In4P2AsSb(010) (Cm), 10.9 Å thin film
functional: GGA-PBE
electron affinity: 4.18 eV

WSe2, neutral W_Se center in a sheet, 36-atom simulation cell
functional: r²SCAN
net spin moment of the cell: 2 μB
largest spin moment on one atom: 1.048 μB